reaction Ru(acac)2(CO)2* → Ru(acac)2(CO)* + CO* on Ru(10-15) precovered with 4.1 CH3 per nm², 1.69 nm² cell, acac: acetylacetonate | optB88-vdW//rev-vdW-DF2 (remark: the same calculation in rev-vdW-DF2 missed its lab check on clean surfaces' barriers; any barrier to entering the layer is left out) | saddle-point energy with respect to the gaseous reactant: -2.46 eV